* rhombohedral NiSc2SnO6 (R3, rhombohedral): HSE electronic contribution to the dielectric constant 4.10, n 2.02, Δn 0.039, normal-incidence reflectance below the band gap 0.115, αel 13.9 Å³ per formula unit